Within r2SCAN, In<sub>3</sub>SbAs<sub>2</sub> [Cmc2<sub>1</sub>] (remark: doubtful: it includes the strain energy of another functional's geometry) is found to have an energy of mixing from InSb and InAs in the P63mc structure of 9.233 meV/atom.